PBEsol gives oxygen-site nitrogen (NO) (next to 1 Cd and 3 Zn) in ordered Cd0.5Zn0.5O (space group P3m1) (25% N substitution) (remark: doubtful) a total spin magnetic moment of the cell of 0.027 Bohr magnetons and a largest single-site spin moment (m_max) of 0.011 Bohr magnetons.